Simulation summary

## wurtzite gallium(III) nitride (P63mc, no. 186), O–Mn complex (O_N–Mn_Ga), charge +1, spin 2, about Cs symmetry, nucleus: Ga with 4 N at 1.94 to 1.98 Å, 3.13 Å from the atom with the most spin, mean of 2 alike
HSE06 results
quadrupole coupling eQVzz/h of ⁶⁹Ga: 10.3 MHz
field-gradient asymmetry η: 0.55
net spin on the atom (in its Voronoi cell): 0.002 electrons
net s spin on the atom (in its PAW sphere): 0.002 electrons